Simulation summary

V_Se in free-standing monolayer GeSe (puckered) by r²SCAN+rVV10 → equilibrium charge state at midgap 0.00 e
free-standing 2H-MoTe2 monolayer with Ru at the Mo site by dielectric-dependent range-separated hybrid r²SCAN (remark: a charge is only barely stable) → equilibrium charge state at midgap 0.00 e, largest stable q (signed) 2 e, lower limit of the stable charge-state range -1 e
K_ad on free-standing ML 2H-MoSe2 by r²SCAN+rVV10 (remark: a further charge may be stable) → equilibrium charge state at midgap 1 e
Mo on an outer site of N in free-standing monolayer MoSi2N4 by hybrid DFT (HSE06) → equilibrium charge state at midgap 0.00 e, unique stable charge state 0.00 e
free-standing 2H-WS2 monolayer with Pd at the W site by rev-vdW-DF2 → equilibrium charge state at midgap 0.00 e
H_ad–Cr_W complex, free-standing 2H-phase WSe2 single layer by dielectric-dependent range-separated hybrid r²SCAN → equilibrium charge state at midgap 0.00 e, largest stable q (signed) 1 e, lower limit of the stable charge-state range -1 e
Te_int inside the layer in free-standing GaTe monolayer by r²SCAN+rVV10 → equilibrium charge state at midgap 0.00 e
Cu_Pt in free-standing monolayer 1T-PtSe2 by rev-vdW-DF2 → equilibrium charge state at midgap 0.00 e
substitutional Ni on the Pd site in a freestanding pentagonal PdSe2 monolayer by hybrid DFT (HSE06) (remark: a charge is only barely stable) → equilibrium charge state at midgap 0.00 e, largest stable q (signed) 0.00 e, lower limit of the stable charge-state range -1 e
In_Sn point defect in suspended monolayer SnO by r²SCAN+rVV10 → equilibrium charge state at midgap -1 e
N on O's site in free-standing monolayer BiOCl by hybrid DFT (HSE06) (remark: a further charge may be stable) → equilibrium charge state at midgap -1 e, largest stable q (signed) 2 e, lower limit of the stable charge-state range -1 e
Cr_Zr in free-standing monolayer 1T-ZrSe2 by r²SCAN+rVV10 → equilibrium charge state at midgap -1 e